Simulation summary

When orthorhombic YMnGa (Imma, No. 74) is calculated with r²SCAN, the largest atomic moment is 3.80 μB, the magnetisation is 0.00 T, the size of the spin polarisation at Fermi level is 0.00 % and the lead of parallel spins over the best other order is -71 meV per magnetic atom.

We ran r²SCAN on V3Fe5CuGe (R3m) (remark: the magnetic order is undecided) and found that its largest atomic moment is 2.63 μB, its magnetisation is 0.71 T and its size of the spin polarisation at Fermi level is 23 %.

When orthorhombic NiGaAlO₄ (Imma, No. 74) is calculated with r2SCAN+U+rVV10, the largest atomic moment is 1.67 μB, the magnetisation is 0.00 T and the lead of parallel spins over the best other order is -7 meV per magnetic atom.

We ran r²SCAN on FeCoNi6 (Fm-3m) and found that its largest atomic moment is 3.19 μB, its magnetisation is 1.29 T, its size of the spin polarisation at Fermi level is 67 % and its lead of parallel spins over the best other order is 17 meV per magnetic atom.